Computed values

crystal & symmetry & system & functional & remark & electron effective mass m* [mₑ] \\
\hline
HfSn2SSe5 & P3m1, no. 156 & uniaxial [1-100] strain of -0.75% & vdW-DF & doubtful: the differences between the cells may be largely numerical noise or rounding & 0.41 \\
NaLi5S6 & R32, no. 155 & - & r2SCAN meta-GGA & - & 0.32 \\